DFT results

Task: estimate the TPSS result for monoclinic InGaAl₄N₂P₄ in Cm, No. 8 (remark: doubtful: it includes the strain energy of another functional's geometry).
Answer: energy of mixing from InAl2NP2 and GaAl2NP2 in the Imm2 structure 0.571 meV/atom